First-principles data

At the ωB97M-V/SMD//B3LYP-D4 with no outer waters level, [Hf(C₅H₉NO₂)(OH)₄(H₂O)] in aqueous solution (octahedral, singlet, ligand bound by 1 carboxyl O, protonated at amine N; ligand, in any protonation state: L-prolinate) shows a Hf–O(carboxy) WBI of 0.35, a Hf–OH Wiberg bond index (min) of 0.75, a largest Hf–O(hydroxo) Wiberg bond index of 0.79 and a Hf–O(water) Wiberg bond order of 0.28.